DFT results

r2SCAN run on cubic Ag₂Pd₆S (No. 225), (211) face finished: surface energy = 1.37 J/m2
HSE06+D3 run on chalcopyrite P₂SnZn (No. 122) finished: formation energy = -0.24 eV/atom [observed: formation enthalpy = -86.6 kJ/mol, or -0.224 eV/atom]
Meep, on r²SCAN+rVV10 run on Ca2Co4Ge3P (P4mm) finished: wire-grid extinction ratio at 193 nm = 24.8 dB, wire-grid transmittance at 193 nm = 28 %
HSE06+D3 run on β-As₂Te₃ (No. 166) finished: formation energy = 0.00 eV/atom [observed: As2Te3 (C2/m): formation enthalpy = -9 kcal/mol (298 K)]
r2SCAN run on alpha-Ti, (202̄3) face finished: surface energy = 2.15 J/m2 [observed: Ti (P63/mmc): mean surface energy = 1.7 J/m²]
perturbation theory (r²SCAN) run on monoclinic BaCl₃Cu (No. 14) finished: electronic permittivity, as AMSET was given it = 3.4
r²SCAN+rVV10 run on monoclinic As₃Ge₂Si (No. 12) finished: bulk modulus = 33 GPa
r²SCAN+rVV10 with independent particles and HSE06's gap, at 589 nm run on Rb2AgRhCl6 (P-3m1) finished: birefringence at 589 nm, if that lies below the direct gap = 0.033, refractive index at 589 nm, if that lies below the direct gap = 1.92
r2SCAN run on GeTe2 (P-3m1), wavelength: 633, thickness: 10 finished: least plasma energy over polarisations = 7.70 eV, ratio of the second-greatest to the greatest of the three principal plasma energies = 0.85, reflectance at 633 nm = 89 %, plasmonic quality −ε1/ε2 at 633 nm = 3.30, lightness L* = 90, redness a* = 6
strained cells' stresses (r²SCAN) run on orthorhombic Cu₂MgS₄Si (No. 31) finished: longitudinal modulus, as AMSET was given it = 122 GPa
r²SCAN+rVV10, with independent particles run on orthorhombic Mg₇Sn₄ (No. 71) finished: film's extinction coefficient k at 193 nm = 1.89, film's refractive index n at 193 nm = 0.36
r2SCAN run on scheelite-type AsNdO₄ (remark: 4f levels left out) finished: calculated band gap = 4.90 eV